First-principles data

According to PBE, NiPd [P4mm] (remark: doubtful: it includes the strain energy of another functional's geometry) has an energy relative to the P4/mmm order with 22% unlike pairs of 1.486 meV/atom.